Rh(111) (clean surface), surface Rh atom (bonded to 9 Rh, and to Ta of the adsorbate; 0.1 Å above the adsorbate-free surface's top heavy atom) beside the adsorbed product of the step TaCl5 → TaCl4* + Cl*, adsorption density 1.01 nm⁻²
functional: r2SCAN ΔSCF on r2SCAN+rVV10 geometries
remark: its lab check passed, but had no case like this; the product may have lower forms
core-level Rh 3d5/2 binding energy (from the Fermi level, calibrated to one measured line): 307.39 eV
core-level Rh 3d5/2 binding-energy shift (relative to the substrate's own line): 0.17 eV
initial-state part of the Rh 3d5/2 shift (relative to the substrate's own line): -0.21 eV
final-state (screening) part of the Rh 3d5/2 shift (relative to the substrate's own line): 0.38 eV